Simulation summary

Formula; System; Theory; Remark; Energetically favored charge state with the Fermi level at the top of the valence band of amorphous In3GaZn2O8 [e]; Equilibrium defect charge in the n-type limit, EF = EC of amorphous In3GaZn2O8 [e]
aluminum substituting for indium together with added hydrogen near the amorphous Al2O3/amorphous In3GaZn2O8 interface; 0.1 Å into the amorphous Al2O3 from interface 1; HISS; "one site in one model; shallow levels aren't counted; includes a wider rearrangement of the stack; its depth differs with its charge"; 3; 1
N replacing O near the interface of an amorphous HfO2 layer on amorphous In3GaZn2O8; 6.4 Å into the amorphous In3GaZn2O8 from interface 1; HISS; "one site in one model; shallow levels aren't counted; includes a wider rearrangement of the stack"; 3; -1